According to DFT-r2SCAN, hexagonal Zr3B4S (P63/mmc) has a minimum over directions of the r2SCAN phonon-limited resistivity ρ at 300 K of 8.90 μΩ-cm.
According to DFT-r2SCAN, DyRhGa5 (P4/mmm) has a minimum over directions of the r2SCAN phonon-limited resistivity ρ at 300 K of 14.21 μΩ-cm, a ratio of the largest to the smallest principal resistivity calculated with r2SCAN of 1.50, a phonon-limited resistivity at 77 K from the Ziman formula (r2SCAN) of 2.91 μΩ-cm, a phonon-limited temperature coefficient of resistivity α (r2SCAN, 300 K) of 0.352 % per K, a r2SCAN Drude scattering time τ at 300 K of 11.0 fs and a plasma energy ħω_p (r2SCAN) of 5.28 eV.